HfFePb2O6 (Fm-3m)
functional: TM
density of states within about 0.2 eV of the Fermi level: 0.412 states/eV per atom
spin polarisation near the Fermi level: -100 %
largest spin moment on one atom: 1.594 μB